Simulation summary

NaSbSe2 (space group C2/m) by LAK (remark: doubtful) => hole mass (harmonic mean over directions) 0.690 m_e
Pt4PdAu (space group P4/mmm), neutral Pt-on-Au antisite, 24-atom cell, from the pure elements by PBEsol => formation energy 0.0 eV
NaRhSe2 (space group R-3m) by LDA (remark: doubtful: it includes the strain energy of another functional's geometry) => formation energy -0.7 eV per atom
C18Mo17Sr (space group R3m) by AM05 => density of states within about 0.4 eV of the Fermi level 0.399 states/eV per atom
BaHf4S8 (space group R-3m), nitrogen replacing sulfur (site 2 of 2), sublattice concentration 1/16 by HSE06 => density of states within about 0.4 eV of the Fermi level 0.254 states/eV per atom
rock-salt AgBr (space group Fm-3m), (110) surface, 14.0 Å film by r2SCAN => surface energy 0.4 J/m²
Ca2RuAgO6 (space group R3) by PBEsol => largest spin moment on one atom 0.704 μB
2H-tungsten ditelluride, platinum replacing tungsten, sublattice concentration 1/8 by SevenNet-0 (machine-learned potential) (remark: doubtful: it includes the strain energy of another functional's geometry) => substitution energy -0.2 eV
AgSr2, slab cut parallel to the (101) plane, slab thickness of about 10 Å by PBEsol => work function 2.6 eV
Sc2FeS4 (space group I41/amd), neutral Cu interstitial, 28-atom cell, from the pure elements by HSE06 (remark: doubtful: it includes the strain energy of another functional's geometry) => formation energy 1.4 eV
ScTe3Y (space group P2_1/m) by PBEsol => shear modulus (Hill average) 17.10 GPa, Young's modulus (Hill average) 43.42 GPa, Poisson's ratio (Hill average) 0.270, longitudinal speed of sound in a polycrystal 3.149 km/s, transverse speed of sound in a polycrystal 1.769 km/s
CoFe3Mn (100) surface (space group Imm2), film 4.8 angstroms in thickness by HISS => calculated band gap 0.0 eV